Computed values

monoclinic zirconia, H interstitial complexed with a Nb-on-Zr substitution, charge -1, spin 1/2, about C1 symmetry, nucleus: Zr with 7 O at 2.07 to 2.27 Å, 3.53 Å from the atom with the most spin by PBEsol on HSE06 geometries (remark: hardly checked against measurements for such a metal; the isotropic part lacks core polarization) → ⁹¹Zr anisotropic hyperfine coupling constant b (A∥ = a + 2b) 0.12 MHz